Simulation summary

| crystal | system | method | remark | result |
|---|---|---|---|---|
| clean monoclinic HfO₂(-111) | ordered monolayer of the thiol C4H10S (R-SH → RS* + H*, R = butyl, H* on a surface anion) | BEEF-vdW on rev-vdW-DF2 geometries | not checked against measurements; a small difference, which magnifies errors; at one density or more, protons moved, so the layer isn't quite the equation's product | incremental reaction energy per added molecule (2.29 → 4.58 nm⁻², negative if exothermic) -0.6 eV |
| bare monoclinic ZrO2(-111) | ordered monolayer of the sulfonic acid C18H38O3S (R-SO3H → RSO3* + H*, R = octadecyl, H* on a surface anion) | rev-vdW-DF2 | not checked against measurements; a small difference, which magnifies errors | incremental reaction energy per added molecule (2.25 → 4.51 nm⁻², negative if exothermic) -2.9 eV |
| a-Ta₂O₅ (4.7 OH/nm²) | inhibitor layer of ethanol (bound by EtOH + OH* → C2H5O* + H2O), surface cell area 1.27 nm² | r²SCAN+rVV10 | this method missed its lab check on layers' densities and losses; one patch of a glass that a learned potential made; the slab has a lower form | incremental reaction energy per molecule from 0 to 0.8 molecules per nm² -0.31 eV; incremental reaction energy per molecule from 0.8 to 1.6 molecules per nm² -0.33 eV; incremental reaction energy per molecule from 1.6 to 2.4 molecules per nm² -0.33 eV; incremental reaction energy per molecule from 2.4 to 3.1 molecules per nm² -0.26 eV; incremental reaction energy per molecule from 3.1 to 3.9 molecules per nm² -0.29 eV; incremental reaction energy per molecule from 3.9 to 4.7 molecules per nm² 0.17 eV |
| alpha-phase Al₂O₃ with a clean exposed (0001) plane | ordered monolayer of the thiol C6H6S (R-SH → RS* + H*, R = phenyl, H* on a surface anion) | optB88-vdW on rev-vdW-DF2 geometries | not checked against measurements; a small difference, which magnifies errors | incremental reaction energy per added molecule (2.56 → 3.41 nm⁻², negative if exothermic) -1.3 eV; incremental reaction energy per added molecule (3.41 → 5.11 nm⁻², negative if exothermic) -0.9 eV |
| bare W(110) | ordered monolayer of the carboxylic acid C13H26O2 (R-COOH → RCOO* + ½ H2, R = dodecyl) | optB88-vdW on rev-vdW-DF2 geometries | not checked against measurements; a small difference, which magnifies errors; at one density or more, a carboxylate has bent over, and binds through its carbon too; at one density or more, a packing with broken molecules is lower, so the layer may not last | incremental reaction energy per added molecule (3.54 → 4.04 nm⁻², negative if exothermic) -3.0 eV |
| bare TiN(100) | inhibitor layer of 3-hexyne (bound by hexyne → C6H9* + ½ H2), 1.78 nm² cell | RPBE//r²SCAN+rVV10 | r2SCAN+rVV10 missed its lab check on layers' densities and losses; its electronic state is in doubt | incremental reaction energy per molecule from 0 to 0.6 molecules per nm² 0.43 eV; incremental reaction energy per molecule from 0.6 to 1.1 molecules per nm² 0.58 eV; incremental reaction energy per molecule from 1.1 to 1.7 molecules per nm² 0.65 eV; incremental reaction energy per molecule from 1.7 to 2.2 molecules per nm² 0.73 eV; incremental reaction energy per molecule from 2.2 to 2.8 molecules per nm² 1.74 eV; incremental reaction energy per molecule from 2.8 to 3.4 molecules per nm² 2.61 eV |
| bare Cu(111) surface | inhibitor layer of butylsilane (bound by SiH3(nBu) → SiC4H11* + ½ H2), surface cell area 1.48 nm² | rev-vdW-DF2//r²SCAN+rVV10 | r2SCAN+rVV10 missed its lab check on layers' densities and losses | incremental reaction energy per molecule from 0 to 0.7 molecules per nm² -0.78 eV; incremental reaction energy per molecule from 0.7 to 1.3 molecules per nm² -0.80 eV; incremental reaction energy per molecule from 1.3 to 2 molecules per nm² -1.00 eV; incremental reaction energy per molecule from 2 to 2.7 molecules per nm² -0.81 eV; incremental reaction energy per molecule from 2.7 to 3.4 molecules per nm² -0.72 eV; incremental reaction energy per molecule from 3.4 to 4 molecules per nm² -0.96 eV |
| pristine Ag(111) | ordered monolayer of the carboxylic acid C13H26O2 (R-COOH → RCOO* + ½ H2, R = dodecyl) | BEEF-vdW on rev-vdW-DF2 geometries | not checked against measurements; a small difference, which magnifies errors | incremental reaction energy per added molecule (3.97 → 4.63 nm⁻², negative if exothermic) 0.0 eV; incremental reaction energy per added molecule (4.63 → 5.56 nm⁻², negative if exothermic) 0.3 eV |
| bare Ru(0001) | ordered monolayer of the thiol C11H22S (R-SH → RS* + ½ H2, R = undec-10-enyl) | optB88-vdW on rev-vdW-DF2 geometries | not checked against measurements; a small difference, which magnifies errors | incremental reaction energy per added molecule (3.97 → 4.54 nm⁻², negative if exothermic) -3.4 eV; incremental reaction energy per added molecule (4.54 → 5.29 nm⁻², negative if exothermic) -2.6 eV |
| clean monoclinic WO₃(001) | ordered monolayer of the alcohol C8H18O (R-OH → RO* + H*, R = octyl, H* on a surface anion) | r²SCAN+rVV10 on rev-vdW-DF2 geometries | not checked against measurements; a small difference, which magnifies errors; at one density or more, protons moved, so the layer isn't quite the equation's product | incremental reaction energy per added molecule (1.84 → 3.69 nm⁻², negative if exothermic) -1.9 eV |
| hydroxylated (0001) surface of α-quartz SiO₂ (geminal silanols, 9.7 OH/nm²) | ordered monolayer of the aminosilane C15H35NSi (O-H* + R-SiMe2(NMe2) → O-SiMe2R* + HNMe2, R = undecyl) | rev-vdW-DF2 | not checked against measurements; a small difference, which magnifies errors | incremental reaction energy per added molecule (1.95 → 2.44 nm⁻², negative if exothermic) -0.7 eV; incremental reaction energy per added molecule (2.44 → 3.25 nm⁻², negative if exothermic) 0.1 eV |
| bare (111)-oriented Cu₂O surface | ordered monolayer of the phosphonic acid C2H7O3P (R-PO(OH)2 → RPO3H* + H*, R = ethyl, H* on a surface anion) | BEEF-vdW on rev-vdW-DF2 geometries | not checked against measurements; a non-stoichiometric surface may be more stable; a small difference, which magnifies errors; at one density or more, not every molecule is bonded to the surface; at one density or more, protons moved, so the layer isn't quite the equation's product; at one density or more, includes a rearrangement of the surface | incremental reaction energy per added molecule (3.23 → 4.84 nm⁻², negative if exothermic) -0.7 eV |
| bare Mo(110) surface | inhibitor layer of butylamine (bound by BuNH2 → C4H10N* + ½ H2), surface cell area 1.54 nm² | optB88-vdW//r²SCAN+rVV10 | r2SCAN+rVV10 missed its lab check on layers' densities and losses | incremental reaction energy per molecule from 3.9 to 4.6 molecules per nm² -1.68 eV; incremental reaction energy per molecule from 4.6 to 5.2 molecules per nm² -1.14 eV; incremental reaction energy per molecule from 5.2 to 5.9 molecules per nm² -1.37 eV; incremental reaction energy per molecule from 5.9 to 6.5 molecules per nm² 0.18 eV |
| clean C54-TiSi₂(001) surface | inhibitor layer of butanal (bound by butanal → C4H7O* + H*), surface cell area 1.57 nm² | RPBE//r²SCAN+rVV10 | r2SCAN+rVV10 missed its lab check on layers' densities and losses; the slab has a lower form | incremental reaction energy per molecule from 1.3 to 1.9 molecules per nm² -0.14 eV; incremental reaction energy per molecule from 1.9 to 2.6 molecules per nm² 0.21 eV; incremental reaction energy per molecule from 2.6 to 3.2 molecules per nm² 0.02 eV; incremental reaction energy per molecule from 3.2 to 3.8 molecules per nm² 1.00 eV; incremental reaction energy per molecule from 3.8 to 4.5 molecules per nm² 1.46 eV |
| NH₂/NH-terminated amorphous Si₃N₄ (4.3 NH₂/nm², 4.3 NH/nm²) | inhibitor layer of butyltrihydroxysilane (bound by Si(nBu)(OH)3 + NH2* → SiC4H11O3* + NH3), surface cell area 1.16 nm² | ωB97M-V//r²SCAN+rVV10 | r2SCAN+rVV10 missed its lab check on layers' densities and losses; one patch of a glass that a learned potential made; the slab has a lower form | incremental reaction energy per molecule from 0 to 0.9 molecules per nm² -1.65 eV; incremental reaction energy per molecule from 0.9 to 1.7 molecules per nm² -1.70 eV; incremental reaction energy per molecule from 1.7 to 2.6 molecules per nm² -1.49 eV; incremental reaction energy per molecule from 2.6 to 3.4 molecules per nm² -1.36 eV; incremental reaction energy per molecule from 3.4 to 4.3 molecules per nm² -1.06 eV |